First-principles data

bare Ir(111), ordered monolayer of the alcohol C8H18O (R-OH → RO* + ½ H2, R = octyl), 5.24 molecules per nm², 1 per cell
functional: BEEF-vdW on rev-vdW-DF2 geometries
remark: not checked against measurements; a thicker slab probably binds a little more strongly
grafting energy per molecule from the vapour onto the ungrafted surface (favourable when negative): -0.05 eV

clean (100) facet of MgO, ordered monolayer of the thiol C18H38S (R-SH → RS* + H*, R = octadecyl, H* on a surface anion), Γ = 3.25 molecules nm⁻², 2/cell
functional: rev-vdW-DF2
remark: not checked against measurements; protons moved, so the layer isn't quite the equation's product
grafting energy per molecule from the vapour onto the ungrafted surface (favourable when negative): -1.98 eV
areal reaction energy ΔE/A (uncoated surface and gas as reference, ΔE < 0 favorable): -6.4 eV/nm²

clean Cu(110), ordered monolayer of the carboxylic acid C5H10O2 (R-COOH → RCOO* + ½ H2, R = butyl), Γ = 5.58 molecules nm⁻², 1/cell
functional: optB88-vdW on rev-vdW-DF2 geometries
remark: not checked against measurements; a thicker slab binds a little more weakly
grafting energy per molecule from the vapour onto the ungrafted surface (favourable when negative): -1.61 eV

clean Al(111), ordered monolayer of the phosphonic acid C6H2F5O3P (R-PO(OH)2 → RPO3H* + ½ H2, R = pentafluorophenyl), Γ = 4.15 molecules nm⁻², 2/cell
functional: r²SCAN+rVV10 on rev-vdW-DF2 geometries
remark: not checked against measurements; a thicker slab binds a little more weakly
grafting energy per molecule from the vapour onto the ungrafted surface (favourable when negative): -2.89 eV

bare monoclinic ZrO2(001), ordered monolayer of the phosphonic acid C6H7O3P (R-PO(OH)2 → RPO3H* + H*, R = phenyl, H* on a surface anion), 3.73 molecules per nm², 1 per cell
functional: BEEF-vdW on rev-vdW-DF2 geometries
remark: not checked against measurements; the surface may rebuild to a lower form; includes a rearrangement of the surface
grafting energy per molecule from the vapour onto the ungrafted surface (favourable when negative): -2.56 eV

unpassivated (001) face of β-Mo2N, ordered monolayer of the amine C4H11N (R-NH2 → RNH2*, R = butyl), Γ = 3.69 molecules nm⁻², 2/cell
functional: BEEF-vdW on rev-vdW-DF2 geometries
remark: not checked against measurements; r2SCAN+rVV10's magnetism here may be an artefact; the uncoated surface has a lower, rebuilt form
grafting energy per molecule from the vapour onto the ungrafted surface (favourable when negative): -1.04 eV

bare rutile TiO2(110), ordered monolayer of the alcohol C10H5F17O (R-OH → RO* + H*, R = 1H,1H,2H,2H-perfluorodecyl, H* on a surface anion), 2.09 molecules per nm², 2 per cell
functional: BEEF-vdW on rev-vdW-DF2 geometries
remark: not checked against measurements; sensitive to the slab's thickness
grafting energy per molecule from the vapour onto the ungrafted surface (favourable when negative): -1.73 eV

bare β-Ga2O3(010), ordered monolayer of the carboxylic acid C7H6O2 (R-COOH → RCOO* + H*, R = phenyl, H* on a surface anion), 2.91 molecules per nm², 2 per cell
functional: r²SCAN+rVV10 on rev-vdW-DF2 geometries
remark: not checked against measurements; the uncoated surface has a lower, rebuilt form
grafting energy per molecule from the vapour onto the ungrafted surface (favourable when negative): -3.20 eV

bare tetragonal SrTiO3(001), TiO2-ended, ordered monolayer of the amine C6H7N (R-NH2 → RNH2*, R = phenyl), 4.95 molecules per nm², 3 per cell
functional: BEEF-vdW on rev-vdW-DF2 geometries
remark: not checked against measurements; not every molecule is bonded to the surface
grafting energy per molecule from the vapour onto the ungrafted surface (favourable when negative): -0.75 eV

bare AlN(10-10), ordered monolayer of the alcohol C12H26O (R-OH → RO* + H*, R = dodecyl, H* on a surface anion), 3.24 molecules per nm², 1 per cell
functional: optB88-vdW on rev-vdW-DF2 geometries
remark: not checked against measurements
grafting energy per molecule from the vapour onto the ungrafted surface (favourable when negative): -4.54 eV

bare hexagonal La2O3(0001), ordered monolayer of the amine C10H6F17N (R-NH2 → RNH2*, R = 1H,1H,2H,2H-perfluorodecyl), 2.99 molecules per nm², 2 per cell
functional: r²SCAN+rVV10 on rev-vdW-DF2 geometries
remark: not checked against measurements
grafting energy per molecule from the vapour onto the ungrafted surface (favourable when negative): -1.61 eV

bare Au(111), ordered monolayer of the carboxylic acid C8H8O2 (R-COOH → RCOO* + ½ H2, R = benzyl), 3.92 molecules per nm², 2 per cell
functional: r²SCAN+rVV10 on rev-vdW-DF2 geometries
remark: not checked against measurements; without the herringbone reconstruction
grafting energy per molecule from the vapour onto the ungrafted surface (favourable when negative): -0.34 eV
bare-surface work function Φ_0: 5.30 eV

clean θ-TaN(0001) slab terminated in Ta, ordered monolayer of the thiol C4H10S (R-SH → RS* + ½ H2, R = butyl), Γ = 3.84 molecules nm⁻², 2/cell
functional: BEEF-vdW on rev-vdW-DF2 geometries
remark: not checked against measurements; the uncoated surface has a lower, rebuilt form
grafting energy per molecule from the vapour onto the ungrafted surface (favourable when negative): -2.74 eV

bare ZrN(100), ordered monolayer of the thiol C10H5F17S (R-SH → RS* + ½ H2, R = 1H,1H,2H,2H-perfluorodecyl), 3.82 molecules per nm², 2 per cell
functional: r²SCAN+rVV10 on rev-vdW-DF2 geometries
remark: not checked against measurements
grafting energy per molecule from the vapour onto the ungrafted surface (favourable when negative): -2.80 eV
bare-surface work function Φ_0: 2.29 eV

clean Rh(111), ordered monolayer of the alcohol C4H10O (R-OH → RO* + ½ H2, R = butyl), Γ = 4.02 molecules nm⁻², 1/cell
functional: r²SCAN+rVV10 on rev-vdW-DF2 geometries
remark: not checked against measurements
grafting energy per molecule from the vapour onto the ungrafted surface (favourable when negative): -0.77 eV
bare-surface work function Φ_0: 5.24 eV

bare Ta(110), ordered monolayer of the thiol C11H25NS (R-SH → RS* + ½ H2, R = 11-aminoundecyl), 5.21 molecules per nm², 2 per cell
functional: r²SCAN+rVV10 on rev-vdW-DF2 geometries
remark: not checked against measurements
grafting energy per molecule from the vapour onto the ungrafted surface (favourable when negative): -3.88 eV
bare-surface work function Φ_0: 5.02 eV

clean (110) facet of RuAl, ordered monolayer of the sulfonic acid C8H18O3S (R-SO3H → RSO3* + ½ H2, R = octyl), Γ = 3.19 molecules nm⁻², 2/cell
functional: r²SCAN+rVV10 on rev-vdW-DF2 geometries
remark: not checked against measurements; r2SCAN+rVV10's magnetism here may be an artefact
grafting energy per molecule from the vapour onto the ungrafted surface (favourable when negative): -2.29 eV
bare-surface work function Φ_0: 4.81 eV

clean Pt(111), ordered monolayer of the carboxylic acid C13H10O2 (R-COOH → RCOO* + ½ H2, R = biphenyl-4-yl), Γ = 4.28 molecules nm⁻², 2/cell
functional: r²SCAN+rVV10 on rev-vdW-DF2 geometries
remark: not checked against measurements
grafting energy per molecule from the vapour onto the ungrafted surface (favourable when negative): -1.06 eV
bare-surface work function Φ_0: 5.83 eV

Si(111), with one OH on each top Si atom, ordered monolayer of the aminosilane C14H16F17NSi (O-H* + R-SiMe2(NMe2) → O-SiMe2R* + HNMe2, R = 1H,1H,2H,2H-perfluorodecyl), Γ = 2.61 molecules nm⁻², 1/cell
functional: BEEF-vdW on rev-vdW-DF2 geometries
remark: not checked against measurements
grafting energy per molecule from the vapour onto the ungrafted surface (favourable when negative): -1.40 eV

clean Ag(111), ordered monolayer of the alkyne C6H10 (R-C≡CH → RCC* + ½ H2, R = butyl), Γ = 4.63 molecules nm⁻², 1/cell
functional: optB88-vdW on rev-vdW-DF2 geometries
remark: not checked against measurements
grafting energy per molecule from the vapour onto the ungrafted surface (favourable when negative): -0.46 eV

clean Re(0001), ordered monolayer of the phosphonic acid C10H6F17O3P (R-PO(OH)2 → RPO3H* + ½ H2, R = 1H,1H,2H,2H-perfluorodecyl), Γ = 3.05 molecules nm⁻², 1/cell
functional: r²SCAN+rVV10 on rev-vdW-DF2 geometries
remark: not checked against measurements
grafting energy per molecule from the vapour onto the ungrafted surface (favourable when negative): -3.27 eV
bare-surface work function Φ_0: 5.17 eV

clean α-Al2O3(1-102) surface, ordered monolayer of the sulfonic acid C18H38O3S (R-SO3H → RSO3* + H*, R = octadecyl, H* on a surface anion), Γ = 2.74 molecules nm⁻², 2/cell
functional: r²SCAN+rVV10 on rev-vdW-DF2 geometries
remark: not checked against measurements
grafting energy per molecule from the vapour onto the ungrafted surface (favourable when negative): -4.98 eV

bare WC(0001), ending in W, ordered monolayer of the carboxylic acid C11H5F17O2 (R-COOH → RCOO* + ½ H2, R = 1H,1H,2H,2H-perfluorodecyl), Γ = 3.42 molecules nm⁻², 1/cell
functional: r²SCAN+rVV10 on rev-vdW-DF2 geometries
remark: not checked against measurements; a carboxylate has bent over, and binds through its carbon too
grafting energy per molecule from the vapour onto the ungrafted surface (favourable when negative): -2.67 eV

bare wurtzite ZnO(10-10), ordered monolayer of the thiol C11H24OS (R-SH → RS* + H*, R = 11-hydroxyundecyl, H* on a surface anion), 2.98 molecules per nm², 1 per cell
functional: optB88-vdW on rev-vdW-DF2 geometries
remark: not checked against measurements
grafting energy per molecule from the vapour onto the ungrafted surface (favourable when negative): -3.24 eV